Computed values

Compound, Symmetry, Functional, Average distance from the Ni site to its 6 nearest neighbors [Å]
Ni1 Te4 Ti2, C2/m, r2SCAN, 2.675
Ag1 Br6 Ni1, C2/m, r2SCAN+D3(BJ), 2.414